PBEsol predicts that HfTiSi2O8 [C222] (under uniaxial strain of -0.75% in the [010] direction) has a strain energy of 0.406 meV per atom and a uniaxial stress (+ tensile, − compressive) of -1.623 GPa. SCAN gives stishovite (SiO2) [P42/mnm] (-2% uniaxial strain along [100]) a strain energy of 3.623 meV per atom and a uniaxial stress (+ tensile, − compressive) of -7.219 GPa. HSE06 predicts that AgAl4 [R-3m] (+1% uniaxial strain along [11-20]) has a strain energy of 0.933 meV per atom and a uniaxial stress (+ tensile, − compressive) of 1.618 GPa. PBEsol predicts that Ba3B2Ti3O12 [P-62m] (under biaxial strain of +1.6% in the (0001) plane) has a strain energy of 5.310 meV per atom and an avg. in-plane stress (+ = tension) of 4.066 GPa. OFR2 gives baddeleyite-type NbNO [P2_1/c] (under biaxial strain of +1.5% in the (010) plane) a strain energy of 6.317 meV per atom and an avg. in-plane stress (+ = tension) of 6.549 GPa. SG4 predicts that BaMg2O3 [Immm] (under biaxial strain of +0.8% in the (100) plane) has a strain energy of 0.821 meV per atom and an avg. in-plane stress (+ = tension) of 1.434 GPa. PBEsol predicts that Ba2ZrTiO6 [Fm-3m] (-0.75% uniaxial strain along [111]) has a strain energy of 0.608 meV per atom and a uniaxial stress (+ tensile, − compressive) of -1.927 GPa. PBEsol gives Al2B3N5 [Imm2] (under biaxial strain of +1% in the (001) plane) a strain energy of 2.301 meV per atom and an avg. in-plane stress (+ = tension) of 5.048 GPa. vdW-DF2 gives AlInSbBi [Pmm2] ((010) biaxial strain, ε∥ = -2.4%, ε⊥ = 0) a strain energy of 10.73 meV per atom and an avg. in-plane stress (+ = tension) of -1.976 GPa. r2SCAN predicts that Pb4SnS4Se [R-3m] (under biaxial strain of +2% in the (0001) plane) has a strain energy of 5.305 meV per atom and an avg. in-plane stress (+ = tension) of 1.563 GPa. rev-vdW-DF2 predicts that TlNbOBr4 [C2] (shear strain of +5.4% between the [010] and [100] directions) has a strain energy of 3.001 meV per atom and a shear stress σs of 0.643 GPa. r2SCAN+rVV10 gives Hf3PtS3Se5 [P3m1] (under biaxial strain of +2% in the (0001) plane) a strain energy of 9.437 meV per atom and an avg. in-plane stress (+ = tension) of 3.177 GPa.